Calculated properties

Crystal; Space group; System; Functional; Remark; Result
Pr3Cu4Sn4; Immm; (011) surface; RPBE; -; "DFT (RPBE) adsorption energy for H* -0.05 eV; DFT (RPBE) adsorption energy for O* -0.55 eV; RPBE adsorption energy difference E_ads(H) − E_ads(O) 0.50 eV"
Pd6Ag5Sb (123) surface; Immm; -; RPBE; -; "DFT (RPBE) adsorption energy for H* -0.23 eV; DFT (RPBE) adsorption energy for S* -0.756 eV; RPBE adsorption energy difference E_ads(H) − E_ads(S) 0.52 eV"
Pd4Ge; P-1; -; RPBE; -; DFT (RPBE) adsorption energy for H* -0.32 eV
Nd4Mg7Ge6; C2/m; -; RPBE; −0.82 eV on another face; DFT (RPBE) adsorption energy for H* -0.58 eV